DFT results

Crystal  Space group  Method  Remark  Result
CaAl2S4  R-3m  r2SCAN+D3(BJ)  -  hole mass (harmonic mean over directions) 0.841 m_e
LiIrTe2  P6_3/mmc  PBEsol  without LO-TO splitting  highest zone-center phonon frequency 242 cm⁻¹
Na3ScP2O8  C2/m  SevenNet-0+D3(BJ) (machine-learned potential)  without LO-TO splitting  highest zone-center phonon frequency 1136 cm⁻¹
SrCaLaTaO6  Cm  mBJ  -  mean electron effective mass 1.89 electron masses